DFT results

first transition state in the aqueous cleavage of the Hf-O bond of HfF3-OSi(OH)3 (a cluster model of a silicate of Hf) by H3PO4, 3 further explicit waters, etchant at 1 mol/L, a path on which the metal first binds the new group; at this point: Hf-O forms by B3LYP-D4/C-PCM -> d(Hf–O) for the bond to the leaving group 2.033 Å, abs(ν_imag) 40 cm⁻¹, length of the forming Hf–O bond 3.357 Å, angle of the bond being formed to the leaving-group bond 72 °